When interstitial C at a high-Σ asymmetric grain boundary in bcc Mo (Σ75, (3 4̄ 0)/(2 1̄1 10), 52.2°) (site ranked 3 of 140 from the most stable by a learned potential, 0.67 solute atoms per nm²) is calculated with r2SCAN, the minimum C-Mo distance is 2.09 angstrom, the net atomic charge of the C solute from Bader analysis is -1.56 e and the Voronoi atomic volume at the carbon solute is 10.0 Å3.